Within r2SCAN, tetragonal CuGa₂AsS₂ (I4̄m2, #119) (-2% strain applied along the [100] axis) is found to have an E_strain of 3.081 meV per atom and a σ (uniaxial, tension positive) of -2.444 GPa.
orthorhombic AgHS (Aem2, #39) (ε_biax = +1.5% in the (100) plane) was studied in LDA (remark: doubtful: it relaxed to a cell whose proportions differ from the given one's by over 8%), where its E_strain equals 0.395 meV per atom and its average in-plane stress (tensile positive) equals 0.233 GPa.